DFT results

r2SCAN+SOC predicts that W2Mo2Si6GeC9 (R3m) (middle pair) (remark: doubtful: it includes the strain energy of another functional's geometry) has a binding energy Eb of the defect pair (negative for attraction) of -2.710 eV.
PBEsol gives Si₆Ge₅S (P3m1, no. 156) (well-separated dopants) (remark: doubtful) a binding energy Eb of the defect pair (negative for attraction) of 0.207 eV.
PBEsol predicts that Mg₂Nb₁₆C₉ (Cm, no. 8) (well-separated dopants) (remark: doubtful) has a binding energy Eb of the defect pair (negative for attraction) of -0.182 eV.
PET-OMAD-S (machine-learned potential) gives Ti₄CoRu₅Ir₂Al₄ (Imm2, no. 44) (middle dopant–dopant configuration) a binding energy Eb of the defect pair (negative for attraction) of 0.203 eV.
PBEsol gives Sc4Al4SO11 (P1) (close pair) (remark: doubtful: the cell isn't fully relaxed) a binding energy Eb of the defect pair (negative for attraction) of -0.749 eV.
HSE06 gives Ga₁₉Pb₂N₉P₁₂ (P1, no. 1) (well-separated dopants) (remark: doubtful: it includes the strain energy of another functional's geometry) a binding energy Eb of the defect pair (negative for attraction) of -0.116 eV.
optB86b-vdW gives Ta₂Nb₅MoAsP₇ (P1, no. 1) (well-separated dopants) (remark: doubtful: it includes the strain energy of another functional's geometry) a binding energy Eb of the defect pair (negative for attraction) of 0.014 eV.
vdW-DF2 gives Sn₃Ge₆Si₁₄P (P1, no. 1) (two dopants in close proximity) (remark: doubtful: it includes the strain energy of another functional's geometry) a binding energy Eb of the defect pair (negative for attraction) of 0.321 eV.
HSE06 gives AlPt₁₃Pd₂ (Amm2, no. 38) (middle dopant–dopant configuration) (remark: doubtful: it includes the strain energy of another functional's geometry) a binding energy Eb of the defect pair (negative for attraction) of 0.613 eV.
LDA gives In6Se7S (C2/m) (close pair) (remark: doubtful: it includes the strain energy of another functional's geometry) a binding energy Eb of the defect pair (negative for attraction) of -0.020 eV.
HSE06 gives Y₇ScSi₈ (C2/m, no. 12) (well-separated dopants) (remark: doubtful: it includes the strain energy of another functional's geometry) a binding energy Eb of the defect pair (negative for attraction) of -0.004 eV.
HISS predicts that Ta₅CdS₁₂ (P6̄2m, no. 189) (two dopants in close proximity) (remark: doubtful: it includes the strain energy of another functional's geometry) has a binding energy Eb of the defect pair (negative for attraction) of 1.710 eV.
CHGNet 0.3.0 (machine-learned potential) gives SrMo₆PS₇ (P1, no. 1) (middle dopant–dopant configuration) (remark: doubtful: the cell, or its vacuum, may be too small for this result) a binding energy Eb of the defect pair (negative for attraction) of -0.261 eV.
optB88-vdW gives ZrAl₈B₁₈ (C2/m, no. 12) (two dopants in close proximity) (remark: doubtful: it includes the strain energy of another functional's geometry) a binding energy Eb of the defect pair (negative for attraction) of -0.244 eV.
PBEsol predicts that Ag₇HgAl₄ (P1, no. 1) (two dopants in close proximity) (remark: doubtful: the reference from which the result counts may be unsound) has a binding energy Eb of the defect pair (negative for attraction) of 0.127 eV.
WC gives W9Mo2Si16 (C2) (middle pair) (remark: doubtful: it includes the strain energy of another functional's geometry) a binding energy Eb of the defect pair (negative for attraction) of -1.233 eV.
MACE-MPA-0 (machine-learned potential) gives Hg₂Zn₆SeS₇ (Cm, no. 8) (two dopants in close proximity) a binding energy Eb of the defect pair (negative for attraction) of 0.139 eV.
optB88-vdW predicts that Y₄IrSi₇ (Cmcm, no. 63) (well-separated dopants) (remark: doubtful: it includes the strain energy of another functional's geometry) has a binding energy Eb of the defect pair (negative for attraction) of 0.722 eV.
HSE06 predicts that Ba₇Tl₁₂Zn₂S₁₄ (P1, no. 1) (two dopants in close proximity) (remark: doubtful: it includes the strain energy of another functional's geometry) has a binding energy Eb of the defect pair (negative for attraction) of -0.705 eV.
PET-OMAD-S (machine-learned potential) predicts that Nb9Pd25Au2 (Cm) (close pair) has a binding energy Eb of the defect pair (negative for attraction) of 0.036 eV.
vdW-DF2 predicts that Co₇Al₁₁Ge (P1, no. 1) (two dopants in close proximity) (remark: doubtful: it includes the strain energy of another functional's geometry) has a binding energy Eb of the defect pair (negative for attraction) of 0.321 eV.
PET-OMat-S (machine-learned potential) gives NbZn7Se8 (Cm) (close pair) a binding energy Eb of the defect pair (negative for attraction) of -0.067 eV.
HSE06 gives ScAg3As2O7N (Cm) (close pair) (remark: doubtful: the reference from which the result counts may be unsound) a binding energy Eb of the defect pair (negative for attraction) of -0.209 eV.
HSE06 gives Ge₈SnSe₇ (Pm, no. 6) (middle dopant–dopant configuration) (remark: doubtful: it includes the strain energy of another functional's geometry) a binding energy Eb of the defect pair (negative for attraction) of -0.025 eV.
r2SCAN+SOC gives Pd₇SeTe₈ (Cm, no. 8) (well-separated dopants) (remark: doubtful: it includes the strain energy of another functional's geometry) a binding energy Eb of the defect pair (negative for attraction) of 0.018 eV.
MACE-MPA-0 (machine-learned potential) gives LuGaB₂O₅N (P1, no. 1) (middle dopant–dopant configuration) a binding energy Eb of the defect pair (negative for attraction) of 0.363 eV.
HSE06 gives Al₄GaB₇P₁₂ (P3m1, no. 156) (well-separated dopants) (remark: doubtful: the reference from which the result counts may be unsound) a binding energy Eb of the defect pair (negative for attraction) of -0.671 eV.
HSE03 predicts that Ta₇PbW₈ (C2/m, no. 12) (well-separated dopants) (remark: doubtful: it includes the strain energy of another functional's geometry) has a binding energy Eb of the defect pair (negative for attraction) of -0.156 eV.
r²SCAN gives Ba2Pd4SbS7 (P1) (far pair) (remark: doubtful: the reference from which the result counts may be unsound) a binding energy Eb of the defect pair (negative for attraction) of -1.121 eV.
r²SCAN gives Nb₂Sb₁₂Te₂₁ (P1, no. 1) (two dopants in close proximity) (remark: doubtful: it includes the strain energy of another functional's geometry) a binding energy Eb of the defect pair (negative for attraction) of -0.043 eV.
PBEsol gives CsK₁₁Ga₁₂H₁₂ (P1, no. 1) (well-separated dopants) a binding energy Eb of the defect pair (negative for attraction) of -0.006 eV.
OFR2 predicts that Pd3Nb6S16Br2 (P1) (middle pair) (remark: doubtful: it includes the strain energy of another functional's geometry) has a binding energy Eb of the defect pair (negative for attraction) of -0.186 eV.